First-principles data

Ni₈Al in I4/mmm, no. 139 by optPBE-vdW => net magnetic moment 0.30 μB/atom